Simulation summary

a-InGaZnO (In:Ga:Zn = 1:4:1), Ga atom (bonded to 4 O; 3.23 Å from the defect) at interstitial H (charge -1; as H on metal; nearest metals Ga at 1.6 Å, Ga at 2.2 Å, Ga at 3.2 Å, Ga at 3.3 Å and In at 3.4 Å) by DFT-r2SCAN (remark: not checked against measurements; a learned potential made the glass; usually not the lowest form at this charge; includes a lasting rearrangement of the glass; without the cell's charged background, about 0.2 eV higher per unit of positive charge; with the core hole its sign may differ) → initial-state Ga 1s binding-energy shift (relative to its element's mean in the defect-free film) 0.47 eV, initial-state Ga 1s binding-energy shift (relative to the same atom without the defect) 0.27 eV
amorphous In-Ga-Zn oxide (In:Ga:Zn = 3:2:1), Ga atom (bonded to 4 O; 2.59 Å from the defect) at interstitial H (charge +1; as a hydroxyl; nearest metals In at 2.6 Å, Ga at 2.6 Å, In at 2.8 Å, In at 3.1 Å and In at 3.1 Å) by DFT-r2SCAN (remark: not checked against measurements; a learned potential made the glass; includes a lasting rearrangement of the glass; without the cell's charged background, about 0.2 eV higher per unit of positive charge; with the core hole its sign may differ) → initial-state Ga 1s binding-energy shift (relative to its element's mean in the defect-free film) 0.10 eV, initial-state Ga 1s binding-energy shift (relative to the same atom without the defect) 0.04 eV
amorphous InGaZnO4 (a-InGaZnO4), Ga atom (bonded to 5 O; 3.93 Å from the defect) at an O vacancy (charge 0; the missing O was bonded to 2 In and 1 Zn; nearest metals Zn at 1.7 Å, In at 1.8 Å, In at 2.2 Å, Zn at 2.7 Å and Zn at 3.1 Å) by DFT-r2SCAN (remark: not checked against measurements; a learned potential made the glass; with the core hole its sign may differ) → initial-state Ga 1s binding-energy shift (relative to its element's mean in the defect-free film) 0.04 eV, initial-state Ga 1s binding-energy shift (relative to the same atom without the defect) 0.02 eV
amorphous Ga2O3 (a-Ga2O3), Ga atom (bonded to 5 O; 3.71 Å from the defect) at an O vacancy holding one H (charge -1; as H on metal; the missing O was bonded to 3 Ga; nearest metals Ga at 1.7 Å, Ga at 1.8 Å, Ga at 2.5 Å, Ga at 3.0 Å and Ga at 3.7 Å) by DFT-r2SCAN (remark: not checked against measurements; a learned potential made the glass; metals trap two of the electrons, and in HSE06 such forms are almost never as stable as charge +1; without the cell's charged background, about 0.2 eV higher per unit of positive charge; with the core hole its sign may differ) → initial-state Ga 1s binding-energy shift (relative to its element's mean in the defect-free film) 0.00 eV, initial-state Ga 1s binding-energy shift (relative to the same atom without the defect) -0.08 eV